{"compound": "Si(100)-(2×1), with one H on each dimer atom", "system": "etch step H2O2(g) → H2O (near the surface, with no covalent bond to it) + O (on the site's own Si and its neighbour Ge), with the surface's Si-Ge (the named bond) parted (the first reaction of H2O2 near the Si-Ge dimer bond of (*Ge)2(*GeH)SiH; Ge in place of three of the site's Si neighbours), 1.18 nm² cell", "method": "r2SCAN+rVV10", "O–O distance at the saddle point, bond broken by the reaction [Å]": 1.70, "lower bound on the imaginary-mode wavenumber of the transition state [cm^-1]": 375}